Calculated properties

Q: What does PET-OMAD-S (machine-learned potential) give for Ge8SnSi in Cm?
A: The formation energy is 0.0 eV/atom.

Q: What does DFT (PBEsol) give for MgPb2Zn2S5 in #160?
A: The formation energy is -0.7 eV/atom.

Task: estimate the revTPSS result for Na3VH6 in #148 (remark: doubtful: it includes the strain energy of another functional's geometry).
Answer: formation energy -0.1 eV/atom

Task: estimate the DFT-LDA result for BaSr3Cu4Sb4 in #12 (remark: doubtful: it includes the strain energy of another functional's geometry).
Answer: formation energy -0.7 eV/atom